formula; space group; system; functional; volume [Å³ per atom]
Fr3ScF6; I4/m; -; r2SCAN; 23.1
Bi4Se4I3Cl; Cm; -; rVV10; 34.4
CoNiZn2; P4/mmm; -; PBEsol; 11.3
HfMoSn2S8; C2/m; -; PET-OMat-S (machine-learned potential); 23.7
ZnAlAsS; R3m; -2.4% biaxial strain in the (0001) plane; PBEsol+D3(BJ); 19.8
Na2SiGeH6; Pm; -; MACE-MPA-0+D3(BJ) (machine-learned potential); 13.0
BaMg2N2; P-3m1; -; PBEsol; 15.6
MnAsSe4; P-1; -; rVV10; 22.8